Computed values

TiTa2Mo [Immm], (112) surface / DFT-r2SCAN / work function 4.71 eV